Simulation summary

Hf2GeN4 (space group Pmma) | r2SCAN meta-GGA | total magnetic moment per atom 0.0 μB/atom
Ga2ZrO5 (space group C2/c) | r2SCAN meta-GGA | formation energy -2.5 eV atom⁻¹
Ba4P2S (space group I-42d) | r2SCAN+rVV10 | formation energy -1.6 eV atom⁻¹
fluorite-type HgF2 (110) surface | r2SCAN meta-GGA | surface energy per unit area 0.4 J m-2
Ta2NbMn3 (space group P-3m1) | r2SCAN meta-GGA | total magnetic moment per atom 0.0 μB/atom
Ac4Fe4NiGe7 (space group Cm) | r2SCAN meta-GGA | cell volume per atom 21 Å³ per atom
(NO2)2Zr4(NO3)(PO4)2(OH)F10 (space group P1) | r2SCAN meta-GGA | K0 21 GPa
Cs2Mn3S4 (space group Ibam) | HSE06 hybrid DFT | calculated electronic band gap 3.6 eV
HfSnMoTe6 (space group P3) | r2SCAN+rVV10 | formation energy -0.5 eV atom⁻¹
Zn3WO5 (space group P1) | r2SCAN meta-GGA | calculated electronic band gap 0.9 eV
BaGa2MoS6 (space group P63/mcm) | r2SCAN meta-GGA | theoretical density 3.78 g cm⁻³ | formation energy ΔEcp relative to the most competing phases 270 meV/atom | E_coh per atom 4.11 eV atom⁻¹ | DOS(EF) 0.12 per eV per atom
Be4As2S (space group I-4m2) | r2SCAN+rVV10 | total magnetic moment per atom 0.0 μB/atom
Sr2PtHg (space group Amm2) | r2SCAN+rVV10 | theoretical density 8.17 g cm⁻³ | formation energy ΔEcp relative to the most competing phases 22 meV/atom | E_coh per atom 3.38 eV atom⁻¹ | DOS(EF) 0.52 per eV per atom
Sb2O3 (space group Fd-3m), (551) surface | r2SCAN meta-GGA | surface energy per unit area 0.1 J m-2
CoFeSe3 (space group Pca21) | r2SCAN+rVV10 | cell volume per atom 19 Å³ per atom
MnGeS3 (space group I-42d) | r2SCAN+rVV10 | cell volume per atom 22 Å³ per atom
Al9P (space group Pm) | r2SCAN meta-GGA | formation energy 0.0 eV atom⁻¹
BaVSe4 (space group Pc) | r2SCAN meta-GGA | cell volume per atom 26 Å³ per atom
NiAl3O6 (space group P1) | r2SCAN meta-GGA (remark: the magnetic order is undecided) | total magnetic moment per atom 0.1 μB/atom
Mn3Si (space group Pm-3n) | r2SCAN meta-GGA (remark: the magnetic order is undecided) | total magnetic moment per atom 0.0 μB/atom
GeS4 (space group I-4c2) | r2SCAN+rVV10 | theoretical density 2.63 g cm⁻³ | formation energy ΔEcp relative to the most competing phases 94 meV/atom | E_coh per atom 3.42 eV atom⁻¹
LiCoF4 (space group I41md) | r2SCAN+U | formation energy -2.5 eV atom⁻¹
TeO (space group P1) | r2SCAN+rVV10 | total magnetic moment per atom 0.0 μB/atom
Ta2Mn3Al (space group R-3m), (0001) surface | r2SCAN meta-GGA | surface energy per unit area 2.5 J m-2
MgBeSe2 (space group I-42d) | r2SCANh | calculated electronic band gap 3.8 eV
Sc2ZrO5 (space group P-1), NM calculation | r2SCAN meta-GGA | calculated smallest valence-to-conduction band separation at the same k-point 4.60 eV
CoMn2S3 (space group Immm) | r2SCAN+rVV10 | cell volume per atom 16 Å³ per atom
MgCN2 (space group R-3m) | r2SCAN meta-GGA | rigidity modulus 31 GPa | Young's modulus (Y) 85 GPa
CuScS2 (space group P3m1) | r2SCAN meta-GGA | K0 91 GPa
Fe14O19(OH)4 (space group C2) | r2SCAN+U+rVV10 | total magnetic moment per atom 0.0 μB/atom
ZnGeSiO5 (space group P2/c) | r2SCAN meta-GGA | theoretical density 3.42 g cm⁻³ | formation energy ΔEcp relative to the most competing phases 73 meV/atom | E_coh per atom 5.20 eV atom⁻¹
GdFe3B2 (space group P6/mmm) | r2SCAN meta-GGA | formation energy -0.2 eV atom⁻¹